DFT results

## Li2NiO2F [#12], temperature: 300, grain: 50
Boltzmann equation in r2SCAN+U results
average phonon linewidth-to-frequency ratio at 300 K from the Boltzmann transport equation with r2SCAN+U: 3.24 %
relative contribution of phonon coherences to the lattice thermal conductivity at 300 K (BTE, r2SCAN+U): 5.46 %

## NaFeW2O8 [P2/c]
r2SCAN+U results
G: 50 GPa
tensile modulus: 129 GPa

## ZnIn2SnO6 [#146]
Boltzmann equation in the hybrid HSE06 results
wave-like tunneling fraction of κ_L at 300 K from the Boltzmann transport equation with HSE06: 5.16 %
κ_L,max/κ_L,min (HSE06, 300 K): 1.09
lowest principal lattice thermal conductivity κ_lat at T = 300 K with the HSE06 hybrid functional: 5.94 W/m-K
HSE06 average phonon linewidth-to-frequency ratio at 300 K: 2.2 %
average κ_L at 300 K (HSE06, BTE): 6.31 W/m-K

## Sc4GaS3 [#12]
r2SCAN results
ρ(300 K) for 8 nm × 8 nm wire from r2SCAN: 52.0 μΩ-cm

## Cu2SiTe2Se [#36]
r2SCAN results
formation energy: -0.2 eV per atom

## Y2ZnS4 [#62]
r2SCAN with the gap of HSE06, with independent particles results
imaginary refractive index k of the film at 365 nm: 0.00
365 nm refractive index (RI) of the film: 2.71

## MoCr3 [Cmcm], (130) surface, no spin
LDA results
work function φ: 4.5 eV

## Ca3Ge3V2O12 [#230]
HSE06 results
theoretical energy gap: 3.3 eV

## Ti4O5 [#85], double counting: following, bands: r2scan, kelvin: 600, wavelength: 5000
r2SCAN+DMFT at 600 K with no U on the anions results
paramagnetic gap from the DMFT optics calculation: 0.0 eV
5000 nm optical reflectivity within DMFT: 87 %
DMFT-calculated linear absorption coefficient for 5000 nm light: 28.7 per μm
ratio of DMFT to DFT optical spectral weight up to 0.5 eV: 91 %
share of incident solar energy absorbed by a flat surface in DMFT: 31.7 %
DMFT luminous transmittance of a 10 nm thick metallic film: 56 %

## SrAg2SiS4 [#121]
HSE06 results
theoretical smallest direct band-gap energy E_g,dir: 2.41 eV

## LiGe2N3 [Cmc21], temperature: 300
HSE06 results
phonon thermal conductivity along c at 300 K from Boltzmann transport calculations with the HSE06 hybrid functional: 56.73 W/m-K

## AgZnInTe3 [#122], temperature: 300
r2SCAN results
κ_ph ∥ c (300 K, BTE, r2SCAN): 2.01 W/m-K

## K2Se2O7 [#15]
HSE06+D3 results
theoretical energy gap: 5.5 eV

## Ga8SbAs7 [F-43m]
r2SCAN results
largest eigenvalue of κ_lat (r2SCAN, phonon BTE, T = 300 K): 28.13 W/m-K
relative increase in r²SCAN κ_lat at T = 300 K on removing phonon-isotope scattering: 2.26 %

## Zr4SiC3 [#194]
r2SCAN results
r2SCAN electron-phonon resistivity at 300 K in the lowest-resistivity direction: 28.11 μΩ-cm

## Al9Si2O16(BO3) [#8]
r2SCAN results
largest eigenvalue of κ_lat (r2SCAN, phonon BTE, T = 300 K): 15.98 W/m-K